Within rev-vdW-DF2, the (10-10) surface plane of magnesium iridium antimonide (Mg2Ir3Sb) [P-3m1, #164] (11.5 Å thick) is found to have a density of states within about 0.2 eV of the Fermi level of 0.385 states/eV per atom.
A thin (100)-oriented layer of intermetallic MnPd2Ga (t_film ≈ 8 Å, surface ∥ parent {110}_tet, Cd replacing the outermost Ga) was studied in PBEsol (remark: doubtful), where its density of states within about 0.2 eV of the Fermi level equals 0.518 states/eV per atom and its spin polarisation near the Fermi level equals -37.91 %.
Within r2SCAN, the (010) surface of CaScNi2Al4 [Amm2] (8.0 Å film) is found to have a density of states within about 0.2 eV of the Fermi level of 0.590 states/eV per atom.
Within r²SCAN+SOC, strontium palladium silicide (SrPdSi3) [I4mm, #107] is found to have a density of states within about 0.2 eV of the Fermi level of 0.317 states/eV per atom.
Within HSE06, intermetallic Y2ScAu2(101) surface [P4/mbm, #127] (11.8 Å thick) is found to have a density of states within about 0.2 eV of the Fermi level of 0.951 states/eV per atom.
intermetallic Nb8In(100) surface [I4/mmm, #139] (9.8 Å thick) was studied in r2SCAN, where its density of states within about 0.2 eV of the Fermi level equals 1.125 states/eV per atom.
Within r²SCAN+rVV10, the (001) surface plane of barium nickel oxide (Ba2NiO4) [I4/mmm, #139] (12.9 Å thick) is found to have a density of states within about 0.2 eV of the Fermi level of 0.881 states/eV per atom.
Within r²SCAN+SOC, the (100) surface of AuAl [I4/mcm] (13.1 Å film) is found to have a density of states within about 0.2 eV of the Fermi level of 0.266 states/eV per atom.
A thin (001)-oriented layer of intermetallic MoCo2 (thickness ≈ 8 Å, indexed as {0001} in the underlying hexagonal cell, Ni substituted for the outermost Co) was studied in PBEsol, where its density of states within about 0.2 eV of the Fermi level equals 1.199 states/eV per atom, its spin polarisation near the Fermi level equals -5.16 % and its largest spin moment on one atom equals 0.304 μB.
Within TM, the (110) surface plane of palladium nickel antimonide (PdNiSb) [F-43m, #216] (4.1 Å thick) is found to have a density of states within about 0.2 eV of the Fermi level of 0.741 states/eV per atom.
intermetallic Hf4PdCu(110) surface [P4/mmm, #123] (6.7 Å thick) was studied in r²SCAN+D3(BJ)-ATM, where its density of states within about 0.2 eV of the Fermi level equals 0.913 states/eV per atom.
LaRuIn [P-62m] was studied in r2SCAN, where its density of states within about 0.2 eV of the Fermi level equals 0.689 states/eV per atom.